Computed values

compound & symmetry & case & theory & remark & result \\
\hline
clean RuAl(110) & - & surface Ru atom (bonded to H, 6 Al and 4 Ru; level with the adsorbate-free surface's top heavy atom) beside intact adsorbed Ru(EtCp)2, θ = 1.00 nm⁻² & RPBE ΔSCF on r2SCAN+rVV10 geometries & its lab check passed, but had no case like this; partly dissociated, with a bond stretched by over 18%; its calibration, in a metal, may not carry over; at best metastable, as a reacted form is lower & Ru 3d5/2 core-level binding energy relative to E$_{F}$ (calibrated against one experimental peak) 278.65 eV \\
gaseous tris(diethylamido)aluminium (Al(NEt2)3) & - & C atom (bonded to 3 H and C; one of 6 alike), molecule in isolation & r2SCAN on r2SCAN+rVV10 geometries & - & Bader atomic charge q(C) in the electronic ground state -0.04 e; net Bader charge of the core-ionized carbon atom, core-hole charge included -1.10 e; difference between the highest and lowest initial-state C 1s shifts of like atoms 0.12 eV \\
a-InGaZnO (In:Ga:Zn = 1:1:2) & - & O atom (neighbours Ga at 1.82 Å (which has 4 O), Ga at 1.86 Å (3 O), Zn at 1.97 Å (4 O); 3.42 Å from the defect) at an O vacancy holding one H (charge 0; as H on metal; the missing O was bonded to 2 Ga and 1 Zn; nearest metals Ga at 1.9 Å, Zn at 2.5 Å, Ga at 2.7 Å, Zn at 3.1 Å and Zn at 3.2 Å) & LAK on r2SCAN geometries & not checked against measurements; a learned potential made the glass; this form is never the stable one in HSE06 & isotropic hyperfine interaction constant of the ¹⁷O nucleus -70.9 MHz; oxygen-17 principal hyperfine parameter A of smallest magnitude -58.6 MHz; ¹⁷O HFC tensor principal value of intermediate magnitude -58.9 MHz; principal ¹⁷O HFCC (largest in magnitude) -95.2 MHz \\
low-density a-InGaZnO$_{4}$ model with ρ = 5.24 g·cm⁻³ & - & Zn atom (bonded to 4 O; 2.59 Å from the defect) at interstitial H (charge +1; as a hydroxyl; nearest metals In at 2.6 Å, Zn at 2.6 Å, Ga at 2.7 Å, In at 2.8 Å and Zn at 2.8 Å) & LAK on r2SCAN geometries & such values missed their lab check; a learned potential made the glass & zinc-67 quadrupolar coupling C_Q 29.4 MHz \\
bare Ru(0001) & - & reaction HfCp(NMe2)3 → C11H22HfN3* + H* (by C-H scission; HfCp(NMe2)3 = (cyclopentadienyl)tris(dimethylamido)hafnium) at a full inhibitor layer of 3-hexyne (bound by hexyne → C6H9* + ½ H2; 3.2 per nm²), less one molecule per cell,, 1.57 nm² cell, gas at 10 Pa & transition-state theory on optB88-vdW//r2SCAN+rVV10 & not checked against measurements; assumes that the H is carried off; with estimated vibrations & lg(r$_{net}$ / s⁻¹) per site, competing pathways excluded, T = 150 °C -8.9; lg(r$_{net}$ / s⁻¹) per site, competing pathways excluded, T = 250 °C -8.5; lg(r$_{net}$ / s⁻¹) per site, competing pathways excluded, T = 350 °C -8.3 \\
β-silicon nitride & P6$_{3}$/m & hydrogen–titanium complex (H$_{\mathrm{i}}$–Ti$_{\mathrm{Si}}$), charge -2, Cs symmetry, local vibrational mode: the 6th highest of 7, mostly of atoms other than the defect's H, in a phonon gap & DFT (r2SCAN) & its lab check passed, but had no case like this & harmonic wavenumber shift Δν for ¹⁵N-for-¹⁴N substitution at one nitrogen atom 2.12 Å from the defect's hydrogen -6.2 1/cm \\
monoclinic (P21/c) HfO2 with Ba on 3.12% of the cation sites and compensating vacancies on 1.56% of the O sites & - & clamped to the polar phase's (111) plane at 0% biaxial strain, in its own lowest orientation, one quasi-random Hf31BaO63 cell & DFT (LDA) & not checked against measurements & ε$_{r}$^S (static, mean) 23.1; clamped static ε$_{⊥}$, with the long axis at approx. 55° and the twofold axis at approx. 55° to the film normal and the normal within its acute angle 19.7; mean optical dielectric constant 4.94; ε$_{min}$^S (static, smallest principal value) 16.0; intermediate principal component of the static permittivity tensor (clamped) 21.4; maximum principal static dielectric constant, strain-clamped 31.7 \\
gas-phase dissociative attachment (e + Si(NH$_{2}$)$_{4}$ → NH$_{2}$ + Si(NH$_{2}$)$_{3}$⁻) & - & - & CCSD(T)//ωB97X-D3(BJ) & not checked against measurements & 0 K thermochemical threshold energy 4.08 eV \\
TiCl3 adsorbed on Si-terminated C49-TiSi2(021) (axes a < c < b) & - & - & r2SCAN+rVV10//rev-vdW-DF2 & the same calculation in rev-vdW-DF2 missed its lab check on binding energies; the surface itself rearranges & ΔG$_{ads}$ (harmonic approximation, 200 °C, 10 Pa) -0.98 eV; ΔG$_{ads}$ (harmonic approximation, 300 °C, 10 Pa) -0.70 eV; ΔG$_{ads}$ (harmonic approximation, 400 °C, 10 Pa) -0.41 eV \\
two-atom system of uncharged Si and Cl in free space & - & lowest-lying state found, measured from the free-atom dissociation limit & scalar-relativistic PBE0 & not checked against measurements & interaction energy at a separation of 0.9 Å 101.5 eV; interaction energy at a separation of 1 Å 68.41 eV; interaction energy at a separation of 1.1 Å 44.18 eV; interaction energy at a separation of 1.2 Å 26.94 eV; interaction energy at a separation of 1.3 Å 15.23 eV; interaction energy at a separation of 1.4 Å 7.520 eV \\
ZrRhP & Pnma & crystal structure from r2SCAN, cell edges b, a, c in order of increasing length & hybrid DFT (HSE06) & its Fermi surface is small, so slight doping could change this greatly; this method found a gap on its coarse mesh, which may be false & mean Fermi velocity v$_{F}$ 4.03 ×10⁵ m/s \\
the gas-phase dissociation VO2⁻ → VO⁻ + O & - & - & ωB97M-V//ωB97X-D3(BJ) & not checked against measurements & dissociation energy at 0 K 6.15 eV \\
amorphous In-Ga-Zn oxide (In:Ga:Zn = 3:1:1) & - & In atom (bonded to 6 O; 4.00 Å from the defect) at an O vacancy holding two H (charge 0; as two H on metals; the missing O was bonded to 2 In and 2 Zn; nearest metals Zn at 1.9 Å, In at 2.2 Å, Zn at 2.5 Å, In at 2.5 Å and Zn at 3.0 Å) & HSE06 on r2SCAN geometries & such values missed their lab check, which had only other elements; a learned potential made the glass & C_Q(¹¹⁵In) 152 MHz \\
Mo(110) (clean surface) & - & reaction Mo(PhEt)2 → C16H19Mo* + H* (by C-H scission; Mo(PhEt)2 = bis(ethylbenzene)molybdenum) at a full inhibitor layer of butanethiol (bound by BuSH → C4H9S* + ½ H2; 5.9 per nm²), A = 1.54 nm² per cell & rev-vdW-DF2//r2SCAN+rVV10 & not checked against measurements; a structure isn't fully relaxed; from a constrained structure, not a true saddle; the inhibitors move aside, over an unknown barrier & transition-state energy relative to the separated reactants 4.42 eV; TS energy on the inhibited surface relative to that on the uninhibited surface, each at its best site 7.50 eV \\
native oxide of Co metal (wurtzite CoO(0001) model, 5.7 bridging OH groups per nm²) & - & reaction BuSH → SBu* + H* (by S-H scission; BuSH = butanethiol), A = 1.40 nm² per cell & optB88-vdW//r2SCAN+rVV10 & r2SCAN+rVV10 missed its lab check on barriers; a lower path may exist; an unconfirmed saddle; includes a rearrangement of the surface; this method nearly closes the oxide's gap & activation barrier from the adsorbed state 0.32 eV \\
gas-phase reaction Hf(NMe2)4 + H2S → Hf(NMe2)3(SH) + HNMe2 & - & - & r2SCAN-D4//PBE0-D3(BJ) & not checked against measurements & reaction enthalpy at 298 K -43.8 kJ mol⁻¹ \\